{"formula": "As2BRu3Sc3", "sg": "P-62m", "xc": "r²SCAN", "smallest unscreened plasma frequency for any polarisation direction [eV]": 1.07, "maximum directional plasma frequency ω_p,max [eV]": 4.56, "root-mean-square Fermi speed ⟨v_F²⟩^(1/2) [10⁵ m/s]": 4.72, "resistivity scaling figure of merit ρ_0 × λ [10⁻¹⁶ Ω m²]": 32.0, "best-axis ρλ product [10⁻¹⁶ Ω m²]": 12.2, "(ρλ)_max (worst axis) [10⁻¹⁶ Ω m²]": 172.4}